DFT results

Formula; Symmetry; Theory; Remark; Magnetic moment [μB per atom]
monoclinic zirconium titanium carbide (ZrTi4C5); C2/m; DFT-r2SCAN; -; 0.00
CaCu2O2; P41212; r2SCAN+U; -; 0.00
rhombohedral Si2OS3; R-3; r2SCAN+rVV10; -; 0.00
tetragonal titanium niobium telluride (TiNb2Te); P4/nmm; r2SCAN+rVV10; -; 0.00
trigonal AlLaTeO6; P312; DFT-r2SCAN; -; 0.00
rhombohedral TmOBr; R-3m; r2SCAN+D4; 4f moments left out; 0.00
tetragonal intermetallic CoNi2Ga7; I4/mmm; DFT-r2SCAN; -; 0.00
LaPt2O4; P42/mmc; DFT-r2SCAN; -; 0.00
orthorhombic intermetallic NaBaAg; Cmcm; DFT-r2SCAN; -; 0.00
orthorhombic mercury tantalum oxide (HgTa2O6); Pbcn; DFT-r2SCAN; -; 0.00
orthorhombic actinium titanium oxide (AcTiO3); Pnma; DFT-r2SCAN; the magnetic order is undecided; 0.20
cubic titanium lead telluride (Ti6PbTe); Pm-3; r2SCAN+rVV10; the magnetic order is undecided; 0.61
monoclinic SrCN2; C2/m; r2SCANh; -; 0.00
tetragonal intermetallic Lu3Sc4MgIr8; P4/mmm; DFT-r2SCAN; -; 0.00
Hg2GeTe4; Pc; r2SCAN+rVV10; -; 0.00
orthorhombic magnesium beryllium sulfide (MgBe3S4); Pmn21; r2SCAN+rVV10; -; 0.00
trigonal potassium nickel iridium sulfide (KNiIr2S6); P-31m; DFT-r2SCAN; the magnetic order is undecided; 0.10
Y2ScC2; P-3m1; r2SCAN+D4; -; 0.00
monoclinic Re2W2Ca2KRbO16; P2; DFT-r2SCAN; -; 0.00
Li2BaSiS4; I-42m; DFT-r2SCAN; -; 0.00
rhombohedral Rh3AlCo2Se2S6; R-3m; r2SCAN+rVV10; -; 0.00
Li2EuHfF8; I-4; DFT-r2SCAN; the magnetic order is undecided; 0.58
KFeSiO4; P21; r2SCAN+U+rVV10; -; 0.00
Sc2AlZr2N5; C2/m; DFT-r2SCAN; -; 0.00